At the DD-PBE0 on HSE06 geometries level, an Al_{Ti} center in rutile titanium(IV) oxide (charge +1, spin 1, about Cs symmetry, nucleus: Ti with 6 O at 1.84 to 2.15 Å, 2.15 Å from the atom with the most spin, mean of 2 alike) shows an A_iso(⁴⁷Ti) of 1.26 MHz, an anisotropic HFCC b(⁴⁷Ti) in A∥ = A_iso + 2b of -0.08 MHz, a nuclear quadrupole coupling constant CQ of ⁴⁷Ti of -16.2 MHz and a N↑ − N↓ in the atom's Voronoi cell of -0.021 electrons.